Computed values

Compound, Symmetry, System, Theory, Remark, Result
Ni₄CuAl₃(1 1 0) slab, "P4/mmm, tetragonal", t_film = 8.1 Å, DFT (LDA), -, density of states within about 0.2 eV of the Fermi level 0.558 states/eV per atom
LaPtRhGe₂, -, "(100) thin film, ca. 8 Å thick, in the ordered crystal's own setting, outermost Pt sites occupied by Ir", DFT-HSE06, -, density of states within about 0.2 eV of the Fermi level 0.378 states/eV per atom
TiV₂C(0 1 0) slab, "Cmcm, orthorhombic", t_film = 13.0 Å, DFT-r2SCAN, -, density of states within about 0.2 eV of the Fermi level 0.738 states/eV per atom
BaLaAu₄(112̄0) slab, "P6/mmm, hexagonal", t_film = 7.1 Å, DFT-HSE06, doubtful, density of states within about 0.2 eV of the Fermi level 0.362 states/eV per atom
CrRu₃(1 0 0) slab, "Imm2, orthorhombic", t_film = 8.0 Å, r2SCAN+rVV10, "doubtful: a missing or small moment may come from starting with too little spin, or none", density of states within about 0.2 eV of the Fermi level 1.125 states/eV per atom
CuGeAsSe, R3m, -, DFT (LDA), -, density of states within about 0.2 eV of the Fermi level 0.170 states/eV per atom; mean Fermi velocity 4.258 10⁵ m/s
Mn₂FeCo, -, "(112̄0) thin film, ~7 Å thick, outermost Mn replaced by Ni", DFT-r2SCAN, -, density of states within about 0.2 eV of the Fermi level 0.910 states/eV per atom; spin polarisation near the Fermi level -21.05 %; largest spin moment on one atom 3.751 μB
HfZr₂C₃, "P3̄m1, trigonal", -, DFT-PBEsol, -, density of states within about 0.2 eV of the Fermi level 0.149 states/eV per atom
Fe₃Ni(0001) slab, "R3̄m, rhombohedral", t_film = 4.8 Å, DFT-PBEsol, -, density of states within about 0.2 eV of the Fermi level 1.051 states/eV per atom; spin polarisation near the Fermi level -53.02 %; largest spin moment on one atom 2.841 μB
Ti₅WRu₄, "P4/mmm, tetragonal", -, DFT-HSE06, -, density of states within about 0.2 eV of the Fermi level 0.308 states/eV per atom
Mn₂Ga₂Si, -, "(0001) thin film, ca. 10 Å thick, in the ordered crystal's own setting, outermost Ga sites occupied by Pb", WC, -, density of states within about 0.2 eV of the Fermi level 0.536 states/eV per atom; spin polarisation near the Fermi level -0.56 %; largest spin moment on one atom 1.951 μB
MgTi₂Ga₂(1 0 0) slab, "P4/mbm, tetragonal", t_film = 3.5 Å, r2SCAN-L, -, density of states within about 0.2 eV of the Fermi level 1.531 states/eV per atom
NbPt₂(1 1 0) slab, "I4/mmm, tetragonal", t_film = 9.6 Å, vdW-DF-cx, -, density of states within about 0.2 eV of the Fermi level 0.627 states/eV per atom
Cu₆Zn₅Ge(0 0 1) slab, "P2/m, monoclinic", t_film = 6.4 Å, DFT-r2SCAN, doubtful, density of states within about 0.2 eV of the Fermi level 0.310 states/eV per atom
TaRh₂Ga, "P4/mmm, tetragonal", -, HISS+SOC, -, density of states within about 0.2 eV of the Fermi level 0.360 states/eV per atom; mean Fermi velocity 7.651 10⁵ m/s
SrNiSi2, R3m, -, optB86b-vdW, -, density of states within about 0.2 eV of the Fermi level 0.386 states/eV per atom; mean Fermi velocity 4.172 10⁵ m/s
Mg₃Y₃Au₂Cu, "P6̄2m, hexagonal", -, DFT-HSE06, -, density of states within about 0.2 eV of the Fermi level 0.627 states/eV per atom
RuCuO₄, -, "(010) thin film, ~9 Å slab cut parallel to the {100} planes of the tetragonal parent structure", DFT-PBEsol, -, density of states within about 0.2 eV of the Fermi level 0.562 states/eV per atom
MgYSc(1 0 0) slab, "P4/nmm, tetragonal", t_film = 6.7 Å, optB88-vdW, -, density of states within about 0.2 eV of the Fermi level 1.605 states/eV per atom
TaW2Mo, Imm2, "(010) surface, 11.2 Å film", r2SCAN+SOC, -, density of states within about 0.2 eV of the Fermi level 0.581 states/eV per atom
Y4Ru3Ni, I4/mmm, "(100) surface, 4.7 Å film", DFT-r2SCAN, -, density of states within about 0.2 eV of the Fermi level 0.963 states/eV per atom
NbPd₂Al₃(1 0 1) slab, "P4/mmm, tetragonal", t_film = 14.1 Å, DFT-HSE06, -, density of states within about 0.2 eV of the Fermi level 0.300 states/eV per atom
La2RhAs2, P63/mmc, "(11-20) surface, 6.4 Å film", DFT-HSE06, -, density of states within about 0.2 eV of the Fermi level 0.626 states/eV per atom
Sr₃Ca₅(112̄0) slab, "R3̄m, rhombohedral", t_film = 10.0 Å, r2SCAN+SOC, doubtful, density of states within about 0.2 eV of the Fermi level 1.453 states/eV per atom
Ti₂Co₇, -, "(001) thin film, ~12 Å thick, outermost Co replaced by Ir", vdW-DF-C09, -, density of states within about 0.2 eV of the Fermi level 1.463 states/eV per atom; spin polarisation near the Fermi level -14.29 %; largest spin moment on one atom 1.157 μB
PtCoGe, "P3m1, trigonal", -, DFT-r2SCAN, doubtful: it relaxed to a cell whose proportions differ from the given one's by over 8%, density of states within about 0.2 eV of the Fermi level 0.467 states/eV per atom; spin polarisation near the Fermi level -37.27 %; shear modulus (Hill average) 38.89 GPa; Young's modulus (Hill average) 107.4 GPa; elastic constant C11 267.9 GPa; elastic constant C12 157.6 GPa
Pt₂AgZn₂(1 0 0) slab, "P4/mbm, tetragonal", t_film = 11.0 Å, r2SCAN+SOC, -, density of states within about 0.2 eV of the Fermi level 0.256 states/eV per atom
NbAu₄, -, "(0001) thin film, ≈12-Å-thick layer, film plane {111} in the underlying cubic frame, outermost Au exchanged for Ag", DFT-r2SCAN, -, density of states within about 0.2 eV of the Fermi level 0.469 states/eV per atom
La2Ir, P-3m1, -, DFT-r2SCAN, -, density of states within about 0.2 eV of the Fermi level 0.730 states/eV per atom; mean Fermi velocity 4.177 10⁵ m/s
RuFe2Al3, P4/mmm, "(110) surface, 4.1 Å film", DFT-PBEsol, -, density of states within about 0.2 eV of the Fermi level 0.944 states/eV per atom; spin polarisation near the Fermi level -26.00 %; largest spin moment on one atom 2.158 μB
Pt₂SnBi(112̄0) slab, "P6̄m2, hexagonal", t_film = 4.2 Å, optB86b-vdW, doubtful, density of states within about 0.2 eV of the Fermi level 0.310 states/eV per atom
Mg₂Rh₃In(1 0 1) slab, "P4/mmm, tetragonal", t_film = 11.9 Å, DFT-r2SCAN, -, density of states within about 0.2 eV of the Fermi level 0.496 states/eV per atom